C8H8N2O2 (C2/c), at 1.5 GPa by HSE06+D3(BJ) (remark: without LO-TO splitting) -> highest-frequency Γ mode without LO–TO splitting 3267 1/cm
PbSnMgSe3 (I4mm) by PET-OMAD-S (machine-learned potential) (remark: without LO-TO splitting) -> highest-frequency Γ mode without LO–TO splitting 245 1/cm
Pb2HgSTe2 (I4/mmm) by SevenNet-0 (machine-learned potential) (remark: without LO-TO splitting) -> highest-frequency Γ mode without LO–TO splitting 250 1/cm
TaTiRh2 (P4/mmm) by PET-OMat-S (machine-learned potential) (remark: without LO-TO splitting) -> highest-frequency Γ mode without LO–TO splitting 201 1/cm
Sc2SbAs (R-3m) by PBEsol (remark: without LO-TO splitting) -> highest-frequency Γ mode without LO–TO splitting 255 1/cm
Cd4Hg6TeS3Se6 (Pm) by Stillinger-Weber (force field) (remark: without LO-TO splitting) -> highest-frequency Γ mode without LO–TO splitting 352 1/cm
Ag4CuIn (F-43m) by r2SCAN (remark: without LO-TO splitting) -> highest-frequency Γ mode without LO–TO splitting 270 1/cm
PtAgCu6 (P4/mmm) by SevenNet-0 (machine-learned potential) (remark: without LO-TO splitting) -> highest-frequency Γ mode without LO–TO splitting 209 1/cm